First-principles data

PBEsol predicts that Cd3ZnTe4 in Pmc21 has a formation energy per atom of -0.38 eV per atom.
PBEsol gives ordered Ba0.5Sr0.5Fe2Se4 in P4/m (remark: not the ground state) a formation energy per atom of -0.70 eV per atom.
rev-vdW-DF2 gives ordered HfS1.5Se0.5 in P-3m1 a formation energy per atom of -1.65 eV per atom.
r²SCAN predicts that Ru4CuAl5 in P4/m has a formation energy per atom of -0.73 eV per atom.